* monoclinic Ga$_2$O$_3$, carbon interstitial, total magnetic moment 0 μB for q = +4 and 1 μB for q = +3: HISS (remark: one charge is never the lowest (negative U); from an extrapolated curve; such values missed their lab check) reorganization energy in charge state +3, from the optimized geometry of charge state +4 2.04 eV, S (q = +3, from the q = +4 geometry) 41
* β-Si$_3$N$_4$, hafnium substitutional on silicon, total magnetic moment 0 μB for q = 0 and 1 μB for q = -1: DFT-HSE06 (remark: such values missed their lab check) reorganization energy in charge state 0, from the optimized geometry of charge state -1 1.09 eV, S (q = 0, from the q = -1 geometry) 26, effective phonon energy ħΩ in charge state 0, along the 0/-1 configuration coordinate 36 meV, reorganization energy in charge state -1, from the optimized geometry of charge state 0 0.84 eV, S (q = -1, from the q = 0 geometry) 21, effective phonon energy ħΩ in charge state -1, along the 0/-1 configuration coordinate 33 meV
* alpha-Al$_2$O$_3$, iridium substitutional on aluminum, total magnetic moment 2 μB for q = +2 and 1 μB for q = +1: HISS (remark: such values missed their lab check) reorganization energy in charge state +2, from the optimized geometry of charge state +1 1.06 eV, S (q = +2, from the q = +1 geometry) 13, effective phonon energy ħΩ in charge state +2, along the +2/+1 configuration coordinate 74 meV, reorganization energy in charge state +1, from the optimized geometry of charge state +2 1.10 eV, S (q = +1, from the q = +2 geometry) 13, effective phonon energy ħΩ in charge state +1, along the +2/+1 configuration coordinate 72 meV
* monoclinic ZrO$_2$ (P2$_1$/c), fluorine interstitial, overall spin moment 1 μB when the defect charge is 0, 0 μB when it is -1, metastable arrangement when it is 0: HISS (remark: such values missed their lab check) reorganization energy in charge state 0, from the optimized geometry of charge state -1 1.60 eV, S (q = 0, from the q = -1 geometry) 39, effective phonon energy ħΩ in charge state 0, along the 0/-1 configuration coordinate 37 meV, reorganization energy in charge state -1, from the optimized geometry of charge state 0 1.76 eV, S (q = -1, from the q = 0 geometry) 41, effective phonon energy ħΩ in charge state -1, along the 0/-1 configuration coordinate 40 meV
* m-HfO$_2$, phosphorus substitutional on hafnium, overall spin moment 0 μB when the defect charge is +1, 1 μB when it is 0, metastable arrangement when it is +1: DFT-HSE06 (remark: one charge is never the lowest (negative U); from an extrapolated curve; such values missed their lab check) reorganization energy in charge state 0, from the optimized geometry of charge state +1 3.50 eV
* wurtzite GaN (P63mc), W on Ga's site, net spin 1 μB at charge +2 and 2 μB at charge +1: DFT-r2SCAN (remark: such values missed their lab check) reorganization energy in charge state +2, from the optimized geometry of charge state +1 0.58 eV, S (q = +2, from the q = +1 geometry) 10, effective phonon energy ħΩ in charge state +2, along the +2/+1 configuration coordinate 51 meV, reorganization energy in charge state +1, from the optimized geometry of charge state +2 0.57 eV, S (q = +1, from the q = +2 geometry) 10, effective phonon energy ħΩ in charge state +1, along the +2/+1 configuration coordinate 49 meV
* diamond cubic Si (Fd-3m), interstitial Ta, net spin 3 μB at charge +2 and 2 μB at charge +1: DFT-HSE06 (remark: the spin is unsure; such values missed their lab check) reorganization energy in charge state +2, from the optimized geometry of charge state +1 0.08 eV, S (q = +2, from the q = +1 geometry) 3.0, effective phonon energy ħΩ in charge state +2, along the +2/+1 configuration coordinate 27 meV, reorganization energy in charge state +1, from the optimized geometry of charge state +2 0.08 eV, S (q = +1, from the q = +2 geometry) 2.8, effective phonon energy ħΩ in charge state +1, along the +2/+1 configuration coordinate 29 meV
* alpha-quartz SiO2 (P3221), Cr on Si's site, net spin 3 μB at charge -1 and 4 μB at charge -2, in a metastable form at charge -2: DFT-HSE06 (remark: such values missed their lab check) reorganization energy in charge state -1, from the optimized geometry of charge state -2 1.50 eV, S (q = -1, from the q = -2 geometry) 41, effective phonon energy ħΩ in charge state -1, along the -1/-2 configuration coordinate 30 meV, reorganization energy in charge state -2, from the optimized geometry of charge state -1 1.44 eV, S (q = -2, from the q = -1 geometry) 40, effective phonon energy ħΩ in charge state -2, along the -1/-2 configuration coordinate 30 meV
* InGaZnO4 (P2/m), Sn on Ga's site next to a vacancy of O, with its cations ordered, on the O site with 1 Ga + 3 In neighbours at a mean 2.15 Å, net spin 0 μB at charge +3 and 1 μB at charge +2, in a metastable form at charge +2: DD-r²SCAN (remark: one charge is never the lowest (negative U); the pair isn't bound at some charges; such values missed their lab check) reorganization energy in charge state +3, from the optimized geometry of charge state +2 1.59 eV
* Ge, substitutional osmium impurity, total magnetic moment 0 μB for q = 0 and 1 μB for q = -1: HISS (remark: such values missed their lab check) reorganization energy in charge state 0, from the optimized geometry of charge state -1 0.13 eV, S (q = 0, from the q = -1 geometry) 10, effective phonon energy ħΩ in charge state 0, along the 0/-1 configuration coordinate 13 meV, reorganization energy in charge state -1, from the optimized geometry of charge state 0 0.12 eV, S (q = -1, from the q = 0 geometry) 10, effective phonon energy ħΩ in charge state -1, along the 0/-1 configuration coordinate 12 meV
* 4H-SiC (P6$_3$mc), silicon interstitial, total magnetic moment 1 μB for q = +1 and 0 μB for q = 0: DFT-HSE06 (remark: a lower state was found; one charge is never the lowest (negative U); such values missed their lab check) reorganization energy in charge state +1, from the optimized geometry of charge state 0 0.42 eV, S (q = +1, from the q = 0 geometry) 6.3, effective phonon energy ħΩ in charge state +1, along the +1/0 configuration coordinate 58 meV, reorganization energy in charge state 0, from the optimized geometry of charge state +1 0.40 eV, S (q = 0, from the q = +1 geometry) 6.0, effective phonon energy ħΩ in charge state 0, along the +1/0 configuration coordinate 59 meV
* AlN, carbon interstitial, overall spin moment 2 μB when the defect charge is 0, 1 μB when it is -1, metastable arrangement when it is 0: DFT-r2SCAN (remark: the spin is unsure; such values missed their lab check) reorganization energy in charge state 0, from the optimized geometry of charge state -1 1.02 eV, S (q = 0, from the q = -1 geometry) 21, effective phonon energy ħΩ in charge state 0, along the 0/-1 configuration coordinate 43 meV, reorganization energy in charge state -1, from the optimized geometry of charge state 0 1.15 eV, S (q = -1, from the q = 0 geometry) 18, effective phonon energy ħΩ in charge state -1, along the 0/-1 configuration coordinate 58 meV
* rutile SnO2 (P42/mnm), W on Sn's site, net spin 0 μB at charge +2 and 1 μB at charge +1: DFT-r2SCAN (remark: such values missed their lab check) reorganization energy in charge state +2, from the optimized geometry of charge state +1 0.80 eV, S (q = +2, from the q = +1 geometry) 18, effective phonon energy ħΩ in charge state +2, along the +2/+1 configuration coordinate 37 meV, reorganization energy in charge state +1, from the optimized geometry of charge state +2 0.77 eV, S (q = +1, from the q = +2 geometry) 17, effective phonon energy ħΩ in charge state +1, along the +2/+1 configuration coordinate 36 meV